Calculations on V2IrNi2Si4 (P3m1) with PET-OMat-S (machine-learned potential) yield a volume per atom of 14.4 Å³ per atom. With PBEsol, we obtain for TiNiCu2 (P2_1/m) a bulk modulus B of 168 GPa. With r2SCAN+D3(BJ), we obtain for C5H13N3O3 (P-1) (+2% biaxial strain in the (001) plane) (remark: doubtful) an electron effective mass of 7.05 m_e. Calculations on PdNiAu6 (I4/mmm) (+2% biaxial strain in the (001) plane) with vdW-DF3-opt1 yield a calculated band-gap energy of 0.00 eV. Calculations on Ca2ScNbO6 (Fm-3m) with DD-PBE0 yield a calculated band-gap energy of 4.62 eV. With PBEsol+DMFT, we obtain for Mn2In3 (P4/m) (remark: not the ground state) a calculated band-gap energy of 0.00 eV. Calculations on cubic cadmium selenide (F-43m) (+2.25% uniaxial strain along [111]) with Stillinger-Weber (force field) yield an E_strain of 3.791 meV atom⁻¹ and a uniaxial tensile stress (negative in compression) of 1.955 GPa. With LDA, we obtain for CaAl2P2 (R-3m) (on the lattice of CaAl2As2) (remark: doubtful: the gap is so narrow that the bands may be crossed or inverted) a calculated direct gap E_g,dir of 0.943 eV. Calculations on TiVPtTe6 (Cm) with rev-vdW-DF2 yield a magnetic moment per atom of 0.19 μB/atom. With WC, we obtain for Mn3PtPdNi7 (Pmmm) (at 3 GPa) an electronic density of states near the Fermi level (within about 0.4 eV) of 1.072 states/eV per atom, a spin polarization P close to the Fermi level of 7.30 % and a largest local spin magnetic moment μ_spin of 3.221 Bohr magnetons. Calculations on HfO (P-62m) (-3% uniaxial strain along [11-20]) with HSE06 yield a volume per atom of 12.2 Å³ per atom. With LDA, we obtain for manganese monogermanide (P6/mmm) (no spin) a volume per atom of 13.6 Å³ per atom. Calculations on RhPd8 (I4/mmm) with r²SCAN yield an electronic density of states near the Fermi level (within about 0.2 eV) of 2.095 states/eV per atom. With rVV10, we obtain for α-oxygen (+1% uniaxial strain along [010]) (remark: doubtful: a reported test of magnetic order or of stability may not show what is said of it) a magnetic moment per atom of 1.00 μB/atom. With SevenNet-0 (machine-learned potential), we obtain for SrPbGe2O6 (Fm-3m) a volume per atom of 11.7 Å³ per atom. Calculations on C6H5PO3 (P2_1/m) (at 1 GPa) with r2SCAN+D3(BJ) yield a volume per atom of 10.0 Å³ per atom.